{"compound": "cubic La₆Al₂CO", "space_group": "Fm3̄m", "method": "DFT-r2SCAN", "E_form [eV atom⁻¹]": -0.95}
{"compound": "BaNiCu2", "space_group": "R-3m", "method": "mBEEF", "E_form [eV atom⁻¹]": -0.04}
{"compound": "hexagonal AlZr₃", "space_group": "P6̄m2", "method": "DFT (LDA)", "E_form [eV atom⁻¹]": -0.10}
{"compound": "tetragonal NaAlSnS₄", "space_group": "I4̄", "method": "SevenNet-l3i5 (machine-learned potential)", "E_form [eV atom⁻¹]": -0.86}
{"compound": "monoclinic Sr₂Sn₄SbAs₃", "space_group": "Cm", "method": "DFT-PBEsol", "E_form [eV atom⁻¹]": -0.53}
{"compound": "trigonal Cd₃ZnSTe₃", "space_group": "P3m1", "method": "r2SCAN+SOC", "E_form [eV atom⁻¹]": -0.58}
{"compound": "orthorhombic Si₂Se₃S", "space_group": "Fmm2", "method": "PET-OMAD-S (machine-learned potential)", "E_form [eV atom⁻¹]": 0.11}
{"compound": "V3MoN4", "space_group": "P-6m2", "method": "DFT-PBEsol", "E_form [eV atom⁻¹]": -1.19}
{"compound": "tetragonal Hg₂Mg₂Se₃Te", "space_group": "P4̄m2", "method": "DFT-PBEsol", "E_form [eV atom⁻¹]": -0.68}
{"compound": "orthorhombic Cd₄SSe₃", "space_group": "Pmn2₁", "method": "DFT-r2SCAN", "E_form [eV atom⁻¹]": -0.78}
{"compound": "hexagonal Ca₂PtAuP₂", "space_group": "P6̄m2", "method": "DFT-HSE06", "E_form [eV atom⁻¹]": -1.08}
{"compound": "triclinic Na₂AgTlBr₃Cl₃", "space_group": "P1", "method": "DFT-r2SCAN", "E_form [eV atom⁻¹]": -1.24}
{"compound": "LiTiPdGa", "space_group": "F-43m", "method": "PET-OMAD-S (machine-learned potential)", "E_form [eV atom⁻¹]": -0.57}
{"compound": "tetragonal Rb₂SeBr₄", "space_group": "I4/mmm", "method": "DFT (LDA)", "E_form [eV atom⁻¹]": -1.39}
{"compound": "cubic AuCu", "space_group": "Pm3̄m", "method": "DFT-r2SCAN", "E_form [eV atom⁻¹]": -0.05, "expt.": "AuCu (phase not stated): formation enthalpy -4.46 kcal/mol (298.15 K)"}
{"compound": "hexagonal WMo₃C₄", "space_group": "P6̄m2", "method": "BEEF-vdW", "E_form [eV atom⁻¹]": -0.17}